{"formula": "S diffusion along the Σ7 (21-30)[0001] symmetric tilt grain boundary in hcp Ru", "xc": "r2SCAN meta-GGA", "remark": "this method missed its lab check", "energy of the substitutional S above the most stable state of S there [eV]": 0.00, "energy of the pair of substitutional S and a vacancy on Ru sites above the most stable state of S there [eV]": 0.71, "energy of the S interstitial or interstitialcy above the most stable state of S there [eV]": 0.15}